Simulation summary

Al_Ga+F near the a-SiO2/a-InGaZnO4 interface (model 2), 6.4 Å into the amorphous InGaZnO4 from interface 1 / hybrid DFT (HSE06) (remark: one site in one model; shallow levels aren't counted; the passivant doesn't stay bonded at the defect; includes a wider rearrangement of the stack; a charge that is stable in HSE06 wasn't tried in r2SCAN; its depth differs with its charge) / energetically favored charge state with the Fermi level at the top of the valence band of amorphous InGaZnO4 3 e / stable charge state with the Fermi level at the conduction band minimum of a-InGaZnO4 -1 e